Calculations on a Ga atom (with a share of the trapped electrons; neighbours O at 1.87, 1.98 and 2.02 Å; nearest metal Ga at 2.55 Å; 1.49 Å from the defect) at an O vacancy (charge 0; the missing O was bonded to 3 Ga; nearest metals Ga at 1.5 Å, Ga at 1.7 Å, Ga at 2.9 Å, Ga at 3.0 Å and Zn at 3.5 Å) in amorphous gallium zinc oxide with an atomic Ga:Zn ratio of 5:1 with LAK on r2SCAN geometries (remark: such values missed their lab check; a learned potential made the glass) yield a quadrupole coupling C_Q of ⁷¹Ga of -25.2 MHz and a field-gradient asymmetry η of 0.65. With HSE06 on r2SCAN geometries, we obtain for a Ga atom (bonded to 4 O; 3.34 Å from the defect) at an O vacancy (charge +2; the missing O was bonded to 2 In and 1 Ga; nearest metals In at 1.4 Å, In at 2.5 Å, Zn at 2.9 Å, Ga at 3.0 Å and Zn at 3.3 Å) in amorphous In-Ga-Zn oxide (In:Ga:Zn = 5:1:3) (remark: such values missed their lab check; a learned potential made the glass; includes a lasting rearrangement of the glass; the sign means little, as η is near 1) a quadrupole coupling C_Q of ⁷¹Ga of -18.0 MHz. With LAK on r2SCAN geometries, we obtain for a Ga atom (bonded to 4 O at 1.79 to 1.89 Å) (the higher in coupling of 2 such) in amorphous Ga2O3 (defect-free, melt-quenched sample 6) (remark: such values missed their lab check; a learned potential made the glass) a quadrupole coupling C_Q of ⁷¹Ga of 11.8 MHz. With HSE06 on r2SCAN geometries, we obtain for a Ga atom (with a share of the trapped electrons; neighbours O at 1.88, 1.89 and 1.93 Å; nearest metal Ga at 2.56 Å; 1.65 Å from the defect) at an O vacancy (charge 0; the missing O was bonded to 2 Ga and 1 Zn; nearest metals Ga at 1.4 Å, Ga at 1.6 Å, Zn at 2.4 Å, Ga at 3.1 Å and Ga at 3.3 Å) in amorphous gallium zinc oxide with an atomic Ga:Zn ratio of 2:1 (remark: such values missed their lab check; a learned potential made the glass) a quadrupole coupling C_Q of ⁷¹Ga of 14.0 MHz and a field-gradient asymmetry η of 0.55. With HSE06 on r2SCAN geometries, we obtain for a Ga atom (with a share of the trapped electrons; neighbours O at 1.85, 1.91 and 1.92 Å; nearest metal Ga at 2.42 Å; 1.53 Å from the defect) at an O vacancy (charge 0; the missing O was bonded to 3 Ga; nearest metals Ga at 1.5 Å, Ga at 1.6 Å, Ga at 2.3 Å, In at 3.5 Å and Ga at 3.7 Å) in amorphous indium gallium oxide with an atomic In:Ga ratio of 1:5 (remark: such values missed their lab check; a learned potential made the glass) a quadrupole coupling C_Q of ⁷¹Ga of 25.5 MHz and a field-gradient asymmetry η of 0.65. With LAK on r2SCAN geometries, we obtain for a Ga atom (bonded to 4 O; 2.60 Å from the defect) at interstitial H (charge +1; as a hydroxyl; nearest metals Zn at 2.3 Å, Ga at 2.3 Å, Zn at 2.4 Å, Ga at 2.6 Å and Ga at 2.6 Å) in amorphous gallium zinc oxide with an atomic Ga:Zn ratio of 1:1 (remark: such values missed their lab check; a learned potential made the glass) a quadrupole coupling C_Q of ⁷¹Ga of -15.1 MHz. With LAK on r2SCAN geometries, we obtain for a Ga atom (bonded to 5 O at 1.82 to 2.00 Å) in amorphous indium gallium oxide with an atomic In:Ga ratio of 1:2 (defect-free, melt-quenched sample 5) (remark: such values missed their lab check; a learned potential made the glass) a quadrupole coupling C_Q of ⁷¹Ga of -8.0 MHz. With r2SCAN with semicore states, we obtain for a Ga atom (bonded to 5 O at 1.85 to 2.15 Å) in amorphous In-Ga-Zn oxide (In:Ga:Zn = 1:2:1) (defect-free, quenched sample 7) (remark: such values missed their lab check; a learned potential made the glass) a quadrupole coupling C_Q of ⁷¹Ga of -25.2 MHz. Calculations on a Ga atom (bonded to 4 O at 1.82 to 1.86 Å) in amorphous indium gallium oxide with an atomic In:Ga ratio of 3:1 (defect-free, melt-quenched sample 8) with LAK on r2SCAN geometries (remark: such values missed their lab check; a learned potential made the glass; the sign means little, as η is near 1) yield a quadrupole coupling C_Q of ⁷¹Ga of 9.8 MHz. Calculations on a Ga atom (bonded to 6 O at 1.90 to 2.21 Å) in amorphous indium gallium oxide with an atomic In:Ga ratio of 2:1 (defect-free, melt-quenched sample 6) with LAK on r2SCAN geometries (remark: such values missed their lab check; a learned potential made the glass) yield a quadrupole coupling C_Q of ⁷¹Ga of 16.7 MHz. With r2SCAN, we obtain for a Ga atom (bonded to 4 O; 3.45 Å from the defect) at interstitial H (charge -1; as a hydroxyl; nearest metals Zn at 2.7 Å, In at 2.7 Å, In at 3.1 Å, Zn at 3.2 Å and Ga at 3.3 Å) in amorphous In-Ga-Zn oxide (In:Ga:Zn = 1:4:1) (remark: such values missed their lab check; a learned potential made the glass; metals trap two of the electrons, and in HSE06 such forms are almost never as stable as charge +1) a quadrupole coupling C_Q of ⁷¹Ga of -13.7 MHz and a field-gradient asymmetry η of 0.53. Calculations on a Ga atom (neighbours O at 1.80, 1.83 and 1.90 Å; H at 1.69 Å; nearest metal Zn at 2.87 Å; 1.6 Å from the defect) at an O vacancy holding one H (charge +1; as H on metal; the missing O was bonded to 2 In, 1 Ga and 1 Zn; nearest metals Ga at 1.6 Å, Zn at 2.1 Å, In at 2.4 Å, In at 2.5 Å and Ga at 3.2 Å) in amorphous phase of In-Ga-Zn-O with 4:1:1 cation stoichiometry with r2SCAN (remark: such values missed their lab check; a learned potential made the glass) yield a quadrupole coupling C_Q of ⁷¹Ga of 23.0 MHz and a field-gradient asymmetry η of 0.76.